Calculations on one impact of a neutral 25 eV Cl atom on rearranged form of bare β-Si3N4(0001) (incident along the normal, on a line that passes 1.78 Å from N 0.8 Å below the top and 0.46 Å from Si 1.9 Å below the top, slab at 0 K, depths below the host's highest atom, negative above it) with r²SCAN molecular dynamics (remark: one trajectory, not a mean) yield a projectile KE after 40.2 fs of 1.95 eV, a projectile KE after 57.7 fs of 2.76 eV, a projectile KE after 140.1 fs of 2.64 eV, a projectile KE after 293.2 fs of 0.38 eV, a projectile KE after 461.6 fs of 0.49 eV and a projectile KE after 632.8 fs of 0.33 eV.